## TaIrRhIn in I-4m2, on the lattice of ZrIrRhIn
HSE results
computed bandgap energy: 0.00 eV